Calculated properties

Within HSE06 hybrid DFT, Ta3NbRu2 (P-1) (remark: doubtful: it includes the strain energy of another functional's geometry) is found to have an energy relative to the ordered Amm2 structure of 1.892 meV/atom. Rb2K2Zn2SiGe (Cm) (Cm order with 50% unlike pairs) was studied in HSE06 hybrid DFT (remark: doubtful: it includes the strain energy of another functional's geometry), where its energy relative to the ordered Amm2 structure equals 0.350 meV/atom. InGa2BP4 (Pm) was studied in HSE06 hybrid DFT, where its energy relative to the ordered Amm2 structure equals -23.45 meV/atom. Y2FeCoGe4 (P1) was studied in r2SCAN meta-GGA (remark: doubtful: the cells may differ in a second way, such as a distortion that only some of them made, so their differences needn't come from the stated change), where its energy relative to the ordered Amm2 structure equals -17.47 meV/atom. Within mBEEF, RbScGaF7 (Imma) (remark: doubtful: it includes the strain energy of another functional's geometry) is found to have an energy relative to the ordered Amm2 structure of -12.40 meV/atom. La3Ag2NiGa2Sn (Ima2) was studied in HSE06 hybrid DFT (remark: doubtful: it includes the strain energy of another functional's geometry), where its energy relative to the ordered Amm2 structure equals 2.544 meV/atom. Sc2ZrNiCu2Ga3 (Imm2) was studied in HISS (remark: doubtful: it includes the strain energy of another functional's geometry), where its energy relative to the ordered Amm2 structure equals -1.582 meV/atom. Within WC, ordered Sn0.25Ge0.125Si0.625 (Imm2) (remark: doubtful: it includes the strain energy of another functional's geometry) is found to have an energy relative to the ordered Amm2 structure of 11.55 meV/atom.